Crystal; Symmetry; System; Method; Result
AgCuAl2; P-6m2; -; DFT-PBE; lowest ω_opt(Γ) (< 0 if imaginary) 66.89 1/cm
HfTiO4 (hafnium titanate); P-4m2; under 3 GPa pressure; DFT-PBE; cell volume per atom 10.5 Å³/atom